{"compound": "CaCuAs", "space_group": "P6_3/mmc, hexagonal", "method": "derived from HSE06 under pressure (with r²SCAN's cells and pressures)", "reduction in Eg,dir − Eg (HSE06) for a 1% increase in volume [meV]": 52}
{"compound": "CoRhO3", "space_group": "R3c, rhombohedral", "method": "derived from HSE06 under pressure (with r²SCAN's cells and pressures)", "reduction in Eg,dir − Eg (HSE06) for a 1% increase in volume [meV]": 1}